* amorphous HfO2 with 6.7 OH per nm², reaction O-H* + HfCl4 → O-HfCl3* + HCl at a full inhibitor layer of FC6H4NH2 (bound by FC6H4NH2 + OH* → C6H5NF* + H2O; 3.3 per nm²), less one molecule per cell,, 1.19 nm² cell: r²SCAN+rVV10 (remark: one patch of a glass that a learned potential made) reacting H-Cl distance at the transition state 1.30 Å, reacting Hf-O distance at the transition state 2.00 Å, reacting O-H distance at the transition state (shortest of 3) 0.97 Å, reacting O-H distance at the transition state (longest of 3) 2.68 Å, reacting Hf-Cl distance at the transition state 2.84 Å
* bare Pt(111), reaction [C4H9O3P]H* + MoO2Cl2 → [C4H9O3P]MoO2Cl* + HCl at a full inhibitor layer of butylphosphonic acid (bound by BuPO3H2 → PC4H10O3* + ½ H2; 4.8 per nm²), 1.67 nm² cell: r²SCAN+rVV10 reacting H-Cl distance at the transition state 1.31 Å, reacting Mo-O distance at the transition state 1.92 Å, reacting O-H distance at the transition state 2.00 Å, reacting Mo-Cl distance at the transition state 2.95 Å
* β-phase Si₃N₄(0001) covered by 6.0 OH and 6.0 NH per nm², reaction O-H* + MoCl5 → O-MoCl4* + HCl at a full inhibitor layer of bis(dimethylamino)dimethylsilane (bound by SiMe2(NMe2)2 + H* → SiC4H12N* + C2H7N; 2.0 per nm²), 1.50 nm² supercell: r²SCAN+rVV10 (remark: the slab has a lower form) reacting H-Cl distance at the transition state 1.36 Å, reacting Mo-O distance at the transition state 1.98 Å, reacting O-H distance at the transition state 1.59 Å, reacting Mo-Cl distance at the transition state 2.61 Å